RuCu (10-10) surface (space group R-3m), 4.5 Å thick; PET-OMAD-S (machine-learned potential); γ_surf: 2.29 J m-2
aluminum nitride (11-20) surface, 9.4 Å thick; PBE; γ_surf: 2.21 J m-2
C40 TaSi2 (space group P6422), (0001) surface, 10.9 Å film; PET-OMat-S (machine-learned potential); γ_surf: 1.96 J m-2
GaNbO4 (space group C2/m), (001) surface, 12.6 Å film; r2SCAN (remark: doubtful: it includes the strain energy of another functional's geometry); γ_surf: 0.70 J m-2
cobalt (001) surface (space group Fd-3m), 6.0 Å thick; PBEsol (remark: doubtful: it includes the strain energy of another functional's geometry); γ_surf: 3.57 J m-2; vs measured: Co (phase not stated): mean surface energy = 1.95 J/m² (at melting point)
WRh3 (0001) surface (space group P6_3/mmc), 4.4 Å thick; PET-OMAD-S (machine-learned potential); γ_surf: 2.27 J m-2
Ti3Ag (space group P63/mmc), (0001) surface, 9.6 Å film; PET-OMAD-S (machine-learned potential); γ_surf: 1.78 J m-2
LiInO2 (space group I41/amd), (110) surface, 4.6 Å film; PBEsol; γ_surf: 1.60 J m-2
galena (lead sulfide), (001) surface plane, 8.8 Å thick; PW91 (remark: doubtful: it includes the strain energy of another functional's geometry); γ_surf: 0.22 J m-2
Li3Al2GaO6 (10-10) surface (space group P31m), 9.3 Å thick; r2SCAN (remark: doubtful: it includes the strain energy of another functional's geometry); γ_surf: 1.18 J m-2
Mg3SSe2 (11-20) surface (space group P3m1), 8.3 Å thick; PET-OMAD-S (machine-learned potential); γ_surf: 0.50 J m-2
HfRe2 (space group P63/mmc), (10-10) surface, 4.5 Å film; optB88-vdW (remark: doubtful: it includes the strain energy of another functional's geometry); γ_surf: 3.19 J m-2